Simulation summary

A neutral Au vacancy in trigonal Ni2AuSn2 (P3m1, #156) (simulation box of 30 atoms) was studied in r2SCAN+rVV10, where its density of states within about 0.4 eV of the Fermi level equals 0.397 states/eV per atom.
Within r²SCAN, a neutral O vacancy in tetragonal ordered Mg0.5Cd0.5O (I-42d, #122) (32-atom supercell, elemental reference states) is found to have a formation energy of 3.99 eV.